First-principles data

compound	case	method	remark	Ta 4f7/2 BE shift from the substrate signal [eV]	Ta 4f7/2 initial-state shift vs. the substrate line [eV]	Ta 4f7/2 core-level shift from the substrate line (final-state part only) [eV]
bare, distorted (100) surface of cubic TaN	surface Ta atom (bonded to H and 5 N; 0.6 Å below the adsorbate-free surface's top heavy atom; one of 3 alike) beside reacted SiH3Cl (split into SiH2 (on N and Ta), H (on Ta) and Cl (on Ta)), areal coverage of 0.65 per square nanometer	r²SCAN ΔSCF on r²SCAN+rVV10 geometries	its lab check passed, but had no case like this; the thin slab distorts; the surface is metastable, as it has a lower form; the slab is probably too thin, so it may be 0.4 eV off; other products may be lower	-0.27	-0.43	0.16